Simulation summary

* C₈H₈I₄ in P2₁/c, No. 14: rVV10 m_h* (harmonic average over directions) 1.246 m₀
* Cd6MgZnS6Se2 in Fmm2, +3.6% biaxial strain in the (010) plane: M06-SX calculated electronic band gap 1.81 eV
* K₂AuCuTe₂ in C2/m, No. 12: GGA-PBEsol (remark: without LO-TO splitting) ω_max(Γ) 276 cm-1
* LiAuH2S2 in Pm, at 3 GPa: GGA-PBEsol m_h* (harmonic average over directions) 0.287 m₀
* In₂BAl₂N₅ in I-4m2, No. 119: PET-OMAD-S (machine-learned potential) average volume per atom 11.2 Å3/atom
* Rb₅AgO₂Se in P4/mmm, No. 123: r2SCAN-L average volume per atom 32.3 Å3/atom
* Al₃Cu₄ in I4/mmm, No. 139, uniaxially strained by +1% along [001]: optPBE-vdW calculated electronic band gap 0.00 eV; vs experiment: unstrained Al3Cu4 (monoclinic): band gap = 0 eV (metallic, no gap)
* C₃₂H₃₀O₈S₂ in P-1, No. 2, at p = 0.5 GPa: HSE06+D3(BJ) (remark: doubtful: the cell isn't fully relaxed) average electron effective mass 3.83 m₀
* Ag₂Cu₃ in R-3m, No. 166, at the lattice parameters of Rh₂Cu₃: PET-OMat-S (machine-learned potential) compression modulus 197 GPa
* Ta₄Ru₂NiAl₉ in P4mm, No. 99, -3% (001) biaxial strain: SevenNet-l3i5 (machine-learned potential) average volume per atom 15.0 Å3/atom
* C₁₈H₁₀S₄ in P-1, No. 2, at p = 2 GPa: HSE06+D3 calculated electronic band gap 1.47 eV
* YMnPtP₂ in I-4m2, No. 119: MACE-MPA-0 (machine-learned potential) compression modulus 130 GPa
* ZnTe in R3m, No. 160: PBE0-1/3 compression modulus 50 GPa; vs experiment: ZnTe (F-43m): bulk modulus = 52 GPa
* UIr₆Ge₆ in P6/mmm, No. 191: HSE (remark: not the ground state) calculated electronic band gap 0.00 eV
* HgIn₄As₄S in R3m, No. 160: PET-OMAD-S (machine-learned potential) compression modulus 54 GPa
* Zr₃Fe₂Cu in Cmmm, No. 65: EAM (force field) (remark: without LO-TO splitting) ω_max(Γ) 263 cm-1
* W₂Co₃Al₃ in P4mm, No. 99: MACE-MPA-0 (machine-learned potential) elastic modulus C44 115.9 GPa, polycrystalline Poisson's ratio ν (Hill average) 0.295, longitudinal acoustic velocity (polycrystalline average) 5.355 km/s, polycrystalline shear wave velocity 2.886 km/s, θ_D from the mean sound velocity 407.3 K
* PtHgF6 in R-3, on the lattice of NiHgF6: GGA-PBEsol compression modulus 72 GPa
* AuInGeSe₂S₂ in C2, No. 5, uniaxially strained by -0.8% along [100]: HSE average electron effective mass 0.17 m₀
* ScPt₂Al in Fm-3m, No. 225: PET-OMAD-S (machine-learned potential) average volume per atom 15.7 Å3/atom
* Ga₂B₃As₃Sb₂ in Imm2, No. 44: r²SCAN D_calc 5.591 g cm⁻³, average nearest-neighbour interatomic distance 2.244 angstrom, lattice parameter a 3.712 angstrom, lattice parameter b 3.757 angstrom, lattice constant c 27.26 angstrom, mean bond length between the Ga site and its 4 nearest neighbours 2.473 angstrom
* Ti₃Fe₈Al in P3m1, No. 156: MACE-MPA-0 (machine-learned potential) enthalpy of formation -0.28 eV atom⁻¹
* ordered Hf₀.₅Zr₀.₅I₂Cl in C2, No. 5, -2% (001) biaxial strain: r2SCAN+D3(BJ) distance from hafnium to the furthest atom in its first coordination sphere 2.516 angstrom, strain component in the direction normal to (001) 0.320 %
* Ti₂Ta₂AgCu₅ in P4mm, No. 99: PET-OMat-S (machine-learned potential) average volume per atom 14.8 Å3/atom